Simulation summary

Within PBE, antifluorite Li2Se [Fm-3m] is found to have a hole eff. mass (directional harmonic avg.) of 0.573 m₀. Within r2SCAN, half-Heusler ScNiSb (at 5 GPa) is found to have a hole eff. mass (directional harmonic avg.) of 0.332 m₀. CaF2 [Fm-3m] was studied in LDA, where its hole eff. mass (directional harmonic avg.) equals 1.886 m₀. Within r2SCAN, c-boron nitride is found to have a hole eff. mass (directional harmonic avg.) of 0.503 m₀. calcium metatantalate (CaTa2O6) [P-31m] was studied in PBEsol, where its hole eff. mass (directional harmonic avg.) equals 2.022 m₀, its shear modulus (VRH average) equals 52.65 GPa, its Young's modulus (Voigt–Reuss–Hill average) equals 136.5 GPa, its C11 equals 269.9 GPa and its C12 equals 136.7 GPa. Na2HgI4 [P-42m] was studied in PBEsol, where its hole eff. mass (directional harmonic avg.) equals 0.994 m₀, its C11 equals 14.16 GPa, its C12 equals 3.96 GPa, its C13 equals 4.41 GPa and its C33 equals 3.79 GPa. hexagonal trilithium phosphide [P63/mmc] was studied in LDA, where its hole eff. mass (directional harmonic avg.) equals 0.657 m₀. Within r2SCAN, lithium azide (LiN3) [R-3m] (remark: doubtful) is found to have a hole eff. mass (directional harmonic avg.) of 2.024 m₀. wurtzite aluminium nitride [P63mc] ((0001)-plane biaxial strain: -1.5%) was studied in PBEsol, where its hole eff. mass (directional harmonic avg.) equals 0.771 m₀, its strain energy Es equals 7.047 meV per atom and its mean in-plane stress (negative in compression) equals -7.239 GPa. O3-NaCoO2 [R-3m] (-0.5% biaxial strain in the (0001) plane) was studied in LDA (remark: doubtful), where its hole eff. mass (directional harmonic avg.) equals 3.494 m₀. Li2AlGaTe4 [I-4] was studied in LDA, where its hole eff. mass (directional harmonic avg.) equals 0.368 m₀, its shear modulus (VRH average) equals 13.28 GPa, its Young's modulus (Voigt–Reuss–Hill average) equals 35.10 GPa, its frequency of the highest optical mode at Γ in the computed cell equals 340.9 cm^-1, its ΔE_mix vs. I-42d LiGaTe2 and I-42d LiAlTe2 equals 0.712 meV per atom and its Poisson's ratio (Hill) equals 0.322. Within PBE+D3(BJ), zinc-blende ZnTe is found to have a hole eff. mass (directional harmonic avg.) of 0.185 m₀. Measurements on it find a hole mass of 0.68 m_e (zincblende, 300 K). zinc-blende ZnS [F-43m] was studied in revPBE+D3(BJ), where its hole eff. mass (directional harmonic avg.) equals 0.377 m₀. In experiments on it, the hole mass is 0.59 m_e (zincblende, 300 K). Within LDA, β-carborundum (ε_[001] = -1%, uniaxial) is found to have a hole eff. mass (directional harmonic avg.) of 0.505 m₀, a strain energy Es of 1.036 meV per atom and a stress along the uniaxial loading direction (positive for tension) of -3.250 GPa. When unstrained SiC (3C, F-43m) is measured, the hole mass is 0.45 m_e. Within r2SCAN, cubic BAs [F-43m] is found to have a hole eff. mass (directional harmonic avg.) of 0.220 m₀. Within PBEsol, normal spinel magnesium aluminium oxide ((001)-plane biaxial strain: -4.5%) (remark: doubtful) is found to have a hole eff. mass (directional harmonic avg.) of 1.830 m₀. Within rSCAN, CdZn2SeTe2 [I-4m2] is found to have a hole eff. mass (directional harmonic avg.) of 0.228 m₀. cuprite red copper oxide ((001)-plane biaxial strain: -0.5%) was studied in PBE+D3, where its hole eff. mass (directional harmonic avg.) equals 0.328 m₀. Experimentally, unstrained Cu2O (Pn-3m) has a hole mass of 0.58 m_e (cyclotron resonance). Within mBJ, antifluorite dilithium telluride (ε_[111] = -1.2%, uniaxial) is found to have a hole eff. mass (directional harmonic avg.) of 0.582 m₀. Within PBE, oldhamite (calcium monosulfide) is found to have a hole eff. mass (directional harmonic avg.) of 0.506 m₀, a shear modulus (VRH average) of 39.41 GPa, a Young's modulus (Voigt–Reuss–Hill average) of 96.14 GPa, a C11 of 123.7 GPa and a C12 of 23.89 GPa. NaInS2 [R-3m] was studied in TASK, where its hole eff. mass (directional harmonic avg.) equals 0.813 m₀. Al3PN2 [Cmc21] was studied in PBEsol (remark: doubtful), where its hole eff. mass (directional harmonic avg.) equals 0.952 m₀. Within LDA, ScAlN2 [R-3m] ((0001)-plane biaxial strain: +1.6%) is found to have a hole eff. mass (directional harmonic avg.) of 0.485 m₀, a strain energy Es of 8.658 meV per atom and a mean in-plane stress (negative in compression) of 8.887 GPa. Within PBE, thallium monochloride (TlCl) [Fm-3m] is found to have a hole eff. mass (directional harmonic avg.) of 0.518 m₀. As measured, TlCl (phase not stated) has a hole mass of 0.58 m_e (longitudinal, polaron mass, 100 ellipsoid, at 5 K or lower, cyclotron resonance). Within PBE, wurtzite ZnO [P63mc] (-2.25% biaxial strain in the (0001) plane) is found to have a hole eff. mass (directional harmonic avg.) of 0.438 m₀. In the lab, unstrained ZnO (wurtzite, P63mc) shows a hole mass of 0.59 m_e (single value). Within AM05, stishovite (silicon(IV) oxide) (ε_[110] = -1.2%, uniaxial) is found to have a hole eff. mass (directional harmonic avg.) of 1.191 m₀. Within r2SCAN, NaNbN2 [R-3m] (remark: doubtful) is found to have a hole eff. mass (directional harmonic avg.) of 0.341 m₀. rock-salt strontium monotelluride [Fm-3m] ((001)-plane biaxial strain: +0.8%) was studied in WC, where its hole eff. mass (directional harmonic avg.) equals 0.332 m₀, its strain energy Es equals 1.098 meV per atom and its mean in-plane stress (negative in compression) equals 0.740 GPa. Within LDA, zinc-blende gallium monophosphide [F-43m] ((001)-plane biaxial strain: -1%) is found to have a hole eff. mass (directional harmonic avg.) of 0.201 m₀, a strain energy Es of 1.839 meV per atom and a mean in-plane stress (negative in compression) of -1.503 GPa. Measurements on unstrained GaP (F-43m) find a hole mass of 0.6 m_e (single value). rutile SnO2 [P42/mnm] (+3% biaxial strain in the (001) plane, other dimensions held) was studied in PBEsol, where its hole eff. mass (directional harmonic avg.) equals 1.484 m₀, its strain energy Es equals 23.19 meV per atom and its mean in-plane stress (negative in compression) equals 9.646 GPa. Al2BP3 [I-4m2] (-1% uniaxial strain along [100]) was studied in PBEsol, where its hole eff. mass (directional harmonic avg.) equals 0.331 m₀, its strain energy Es equals 0.898 meV per atom and its stress along the uniaxial loading direction (positive for tension) equals -1.667 GPa. Within TPSS, hydrophilite (calcium dichloride) (remark: doubtful) is found to have a hole eff. mass (directional harmonic avg.) of 2.251 m₀.